Computed values

Formula; Space group; Case; Functional; Mean atomic volume [Å³/atom]
CaCu2O2; I41/amd; -0.8% uniaxial deformation along [110]; LDA; 12.1